Bi1 Cl6 Cs1 (space group R-3m, rhombohedral) by DFT-r2SCAN (remark: doubtful) → directionally averaged hole effective mass (harmonic mean) 1.807 mₑ
Cu2 Er1 Mg1 (space group Fm-3m, cubic) by PET-OMat-S (machine-learned potential) (remark: not the ground state) → modulus of rigidity (Hill average) 21.83 GPa, Young's modulus E in the Hill approximation 59.35 GPa, elastic stiffness constant C11 96.19 GPa, elastic stiffness constant C12 57.37 GPa, elastic stiffness constant C44 23.62 GPa, Poisson's ratio (Hill) 0.359